{"formula": "orthorhombic aluminum oxyiodide", "sg": "Pmmn", "xc": "DD-r2SCANH with spin-orbit coupling", "computed band gap [eV]": 4.04}
{"formula": "tetragonal ThSb2N", "sg": "I4/mmm", "xc": "r2SCAN+rVV10", "volume [Å³/atom]": 27.1}